DFT results

PtSSe (Se/Pt/S, bottom to top) atop monolayer PtSe2, AbC BaC stacking (site order bottom to top, uppercase = anion, coherently strained layers) was studied in optB86b-vdW (remark: not checked against measurements; sensitive to the choice of valence shells), where its energy referenced to the AbC AcB stacking order equals -2.21 meV per unit cell and its interlayer distance between facing atomic planes equals 2.870 Å.